According to DFT (r2SCAN), Li3CmAs2 (space group #164) has a cell volume per atom of 18.0 Å3/atom.
At the DFT (r2SCAN) level, AgSeO4 (space group C2/c) shows a silver site moment of 0.49 μB.
According to hybrid DFT (HSE06), TlPb2InBr6 (space group R3) has a computed direct band gap of 3.49 eV, a computed energy gap including spin-orbit interaction of 2.27 eV and a computed Eg^dir (with SOC) of 2.47 eV.
At the DFT (r2SCAN) level, CaLaSi (space group #62) shows a formation energy from the elements of -0.57 eV/atom.
At the r2SCAN+rVV10 level, RbAuPo2 (space group P4/mbm) shows a cell volume per atom of 36.6 Å3/atom.
At the r2SCAN+rVV10 level, C11H9Cl2NO2 (space group #2) shows a mean net atomic charge of C from Bader analysis of 0.21 e, a mean net atomic charge of H from Bader analysis of 0.09 e, a mean net atomic charge of O from Bader analysis of -1.01 e, a mean net atomic charge of N from Bader analysis of -0.63 e and a mean net atomic charge of Cl from Bader analysis of -0.24 e.
According to DFT (r2SCAN), MgPd2PtB (space group #123) (remark: metallic, and in good metals electrons carry most of the heat) has a B/G of 6.01, a speed of longitudinal sound waves of 4.45 km/s, a transverse speed of sound of 1.64 km/s, a vm of 1.86 km/s, a Debye temp. of 228 K and a lower limit of lattice thermal conductivity of 0.73 W/m-K.
At the r2SCAN+rVV10 level, Ba2Cu2ZrSe5 (space group C2/m) shows an average QTAIM atomic volume of Ba of 26.1 Å^3, an average QTAIM atomic volume of Cu of 13.9 Å^3, an average QTAIM atomic volume of Zr of 13.9 Å^3 and an average QTAIM atomic volume of Se of 30.5 Å^3.
At the DFT (r2SCAN) level, Ba9Ge4O (space group #87) shows a mean net atomic charge of Ba from Bader analysis of 1.12 e, a mean net atomic charge of Ge from Bader analysis of -2.15 e and a mean net atomic charge of O from Bader analysis of -1.48 e.
According to DFT (r2SCAN), TiFeCoNi (space group #47) has a formation energy from the elements of -0.24 eV/atom.
According to DFT (r2SCAN), YZnAsO (space group #166) has a magnitude of e²qQ/h at the O site of 1.40 MHz and a highest ν_NQR(O) of 0.419 MHz.
At the r2SCAN+rVV10 level, Sb3AsS6 (space group #36) shows a me* of 0.95 m_e.
At the DFT (r2SCAN) level, LaMnAl4 (space group #63) shows a cell volume per atom of 19.5 Å3/atom.
At the DFT (r2SCAN) level, InBO2 (space group P41) shows a compression modulus of 23 GPa.
According to DFT (r2SCAN), Mg2SnS4 (space group P4122) has an average QTAIM atomic volume of Mg of 6.1 Å^3, an average QTAIM atomic volume of Sn of 14.5 Å^3 and an average QTAIM atomic volume of S of 31.1 Å^3.
According to r2SCAN+rVV10, TlSr2PuBr8 (space group #10) has an energy above the convex hull of 81 meV per atom, a cohesive energy per atom of 3.77 eV/atom, a crystal density of 4.69 g/cc and a ΔEf with SOC of -1.924 eV/atom.